[r2SCAN+rVV10] Y₃AlSe₂ (Immm): mean Bader basin volume (Y) = 16.9 Å³, mean Bader basin volume (Al) = 35.2 Å³, mean Bader basin volume (Se) = 31.5 Å³
[r2SCAN+U] CaBiNiO(PO₄)₂ (Pnma): mean Bader basin volume (Ca) = 12.6 Å³, mean Bader basin volume (Bi) = 17.1 Å³, mean Bader basin volume (Ni) = 9.6 Å³, mean Bader basin volume (P) = 2.8 Å³, mean Bader basin volume (O) = 15.0 Å³
[r²SCAN] Ni6AlSi (P4/mmm): mean Bader basin volume (Ni) = 11.6 Å³, mean Bader basin volume (Al) = 5.1 Å³, mean Bader basin volume (Si) = 10.8 Å³
[r2SCAN+rVV10] Ag₂Te₂S (C2/m): mean Bader basin volume (Ag) = 21.0 Å³, mean Bader basin volume (Te) = 33.4 Å³, mean Bader basin volume (S) = 25.0 Å³